r²SCAN gives a Zn atom (with a share of the trapped electrons; neighbours O at 1.96, 1.97 and 2.04 Å; nearest metal Zn at 2.51 Å; 1.63 Å from the defect) at an O vacancy (charge 0; the missing O was bonded to 1 Ga and 3 Zn; nearest metals Zn at 1.5 Å, Zn at 1.6 Å, Zn at 1.6 Å, Ga at 2.6 Å and Zn at 3.2 Å) in amorphous oxide of Ga and Zn in the atomic ratio 1:5 (remark: such values missed their lab check; a learned potential made the glass; the sign means little, as η is near 1) an electric quadrupole interaction constant C_Q(⁶⁷Zn) of -13.7 MHz and an EFG asymmetry parameter η of 0.95.

r²SCAN gives a Zn atom (bonded to 4 O; 3.66 Å from the defect) at an O vacancy (charge 0; the missing O was bonded to 1 In and 3 Zn; nearest metals Zn at 1.6 Å, Zn at 2.1 Å, Zn at 2.3 Å, In at 2.6 Å and Zn at 3.3 Å) in amorphous oxide of In and Zn in the atomic ratio 1:5 (remark: such values missed their lab check; a learned potential made the glass) an electric quadrupole interaction constant C_Q(⁶⁷Zn) of 16.6 MHz and an EFG asymmetry parameter η of 0.50.